{"formula": "CaPtGe (calcium platinum germanide)", "sg": "Imm2", "case": "(100) surface, 8.6 Å thick layer", "xc": "SCAN+rVV10", "DOS within ~0.2 eV of E_F [states/eV per atom]": 0.400}